{"compound": "hydroxylated alpha-phase Al2O3 (0001) with 15.3 × 10¹⁴ bridging OH groups per cm²", "system": "surface O atom (bonded to H and 2 Al, and to Al of the adsorbate; donating 2 H bonds to O; level with the adsorbate-free surface's top heavy atom) beside intact adsorbed AlCl, coverage 0.73 per nm²", "method": "r2SCAN+rVV10", "remark": "partly dissociated, with a bond stretched by over 18%", "bonded O–H distance [Å]": 0.98, "smallest bonded O–Al distance [Å]": 1.87, "d_max(O–Al) [Å]": 2.02, "O–Al bond length to the adsorbate [Å]": 2.01, "shortest donated H···O hydrogen-bond length [Å]": 1.98}
{"compound": "amorphous InGaZnO4 with 6.9 OH per nm²", "system": "surface O atom (bonded to H and Ga, and to Zr of the adsorbate; donating an H bond to O; 0.5 Å below the adsorbate-free surface's top heavy atom) beside reacted ZrCp(NMe2)3 (turned into C11H24N3Zr (with H from the slab, on Ga and O)), coverage 0.86 per nm²", "method": "r2SCAN+rVV10", "remark": "one small patch, and a learned potential made the glass; the surface is metastable, as it has a lower form; other products may be lower", "bonded O–H distance [Å]": 0.97, "bonded O–Ga distance [Å]": 2.03, "O–Zr bond length to the adsorbate [Å]": 2.12, "H···O distance as donor D in D–H···O [Å]": 1.98}
{"compound": "(101) surface of α-cristobalite SiO2 with a single-silanol density of 4.9 nm⁻²", "system": "surface O atom (bonded to H and Si; donating an H bond to O; 0.3 Å below the surface's top heavy atom; one of 8 alike)", "method": "r2SCAN+rVV10", "bonded O–H distance [Å]": 0.97, "bonded O–Si distance [Å]": 1.63, "H···O distance as donor D in D–H···O [Å]": 2.30}
{"compound": "hydroxylated monoclinic ZrO2(-111), with 4.5 bridging OH per nm²", "system": "surface O atom (bonded to H and Zr; accepting an H bond from N; 0.4 Å above the adsorbate-free surface's top heavy atom) beside intact adsorbed SiMe3(NHSiMe3), coverage 0.75 per nm²", "method": "r2SCAN+rVV10", "remark": "a bond of the surface opens", "bonded O–H distance [Å]": 0.96, "bonded O–Zr distance [Å]": 2.07, "H···acceptor distance of the hydrogen bond accepted from N [Å]": 1.91}
{"compound": "Ir(111) slab with a p(2×2) array of O adatoms in threefold fcc positions (¼ monolayer)", "system": "O atom (bonded to H and O; donating an H bond to O) of intact adsorbed H2O2, coverage 0.98 per nm²", "method": "r2SCAN+rVV10", "remark": "at best metastable, as a reacted form is lower", "bonded O–H distance [Å]": 0.98, "r(O-O) [Å]": 1.46, "H···O distance as donor D in D–H···O [Å]": 1.86, "vertical position with respect to the top non-H surface atom prior to adsorption [Å]": 1.9}
{"compound": "hydroxylated wurtzite ZnO(0001), with 5.6 bridging OH per nm²", "system": "surface O atom (bonded to H and 2 Zn; accepting an H bond from O; 0.1 Å above the adsorbate-free surface's top heavy atom) beside reacted EtOH (split into C2H5O (on Zn) and H (on O)), coverage 0.92 per nm²", "method": "r2SCAN+rVV10", "remark": "the slab has an unscreened polarization field; other products may be lower", "bonded O–H distance [Å]": 0.96, "smallest bonded O–Zn distance [Å]": 2.08, "d_max(O–Zn) [Å]": 2.10, "H···acceptor distance of the hydrogen bond accepted from O [Å]": 1.76}
{"compound": "Mo(110)-(2×1) with 0.5 ML of O in threefold hollow sites", "system": "O atom (bonded to H and C, and to 2 Mo of the surface) of intact adsorbed MeOH, coverage 0.89 per nm²", "method": "r2SCAN+rVV10", "bonded O–H distance [Å]": 0.97, "bonded O–C distance [Å]": 1.45, "length of the shortest bond from oxygen to surface molybdenum [Å]": 2.40, "d_max(O–Mo) to the surface [Å]": 2.41, "vertical position with respect to the top non-H surface atom prior to adsorption [Å]": 0.9}
{"compound": "hydroxyl-covered monoclinic HfO2(-111) with OH densities of 2.3 nm⁻² (terminal) and 2.3 nm⁻² (bridging)", "system": "O atom (in C8H21HfN2O; bonded to H and Hf, and to Hf of the surface; donating an H bond to O) of the adsorbed product of the step O-Hf(NEt2)3* + H2O → O-Hf(NEt2)2(OH)* + HNEt2 (earlier: Hf(NEt2)4 binds at O-H and loses NEt2 as HNEt2), coverage 0.76 per nm²", "method": "r2SCAN+rVV10", "remark": "the product may have lower forms", "bonded O–H distance [Å]": 0.97, "bonded O–Hf distance [Å]": 2.06, "adsorbate–surface O–Hf bond length [Å]": 2.19, "H···O distance as donor D in D–H···O [Å]": 2.21, "vertical position with respect to the top non-H surface atom prior to adsorption [Å]": 0.3}
{"compound": "Si(100)-(2×1) with every dimer capped by one OH and one H, the OH groups aligned on one side of the row", "system": "O atom (in OH; bonded to H, and to Si of the surface; donating an H bond to O) of reacted H2O2 (split into 2 × OH (on Si)), coverage 0.85 per nm²", "method": "r2SCAN+rVV10", "remark": "other products may be lower", "bonded O–H distance [Å]": 0.97, "adsorbate–surface O–Si bond length [Å]": 1.62, "H···O distance as donor D in D–H···O [Å]": 1.99, "vertical position with respect to the top non-H surface atom prior to adsorption [Å]": 0.6}